Simulation summary

DFT (LDA) predicts that monoclinic CaPbHfZrO₆ (Cm) (remark: doubtful: the cell and its end members may not have kept one structure) has a mixing enthalpy with respect to Imm2 CaPbHf₂O₆ and Imm2 CaPbZr₂O₆ of 0.362 meV atom⁻¹.